First-principles data

Crystal  System  Method  Remark  Result
low-density non-crystalline InGaZnO4 (mass density 4.75 g/cm³)  In atom (with a share of the trapped electrons; neighbours O at 2.11, 2.12 and 2.21 Å; nearest metal Zn at 2.64 Å; 1.87 Å from the defect) at an O vacancy (charge 0; the missing O was bonded to 2 In and 1 Zn; nearest metals Zn at 1.6 Å, In at 1.9 Å, In at 2.5 Å, Ga at 3.0 Å and Ga at 3.5 Å)  HSE06 ΔSCF on r2SCAN geometries  not checked against measurements; a learned potential made the glass  In 3d chemical shift in binding energy, referenced to the average of all In sites in the defect-free film -0.18 eV
α-cristobalite SiO2(101) slab with single (Q3) silanols at a coverage of 4.9 nm⁻²  surface O atom (bonded to H and Si, and to Hf of the adsorbate; level with the adsorbate-free surface's top heavy atom) beside the adsorbed product of the step O-HfCl3* + iPrOH → O-HfCl2(OiPr)* + HCl (earlier: HfCl4 binds at O-H and loses Cl as HCl), coverage 0.61 × 10¹⁴ cm⁻²  r2SCAN+rVV10  the product may have lower forms  O-H bond distance 0.97 Å; O-Si bond distance 1.67 Å; O(surface)-Hf(adsorbate) bond distance 2.41 Å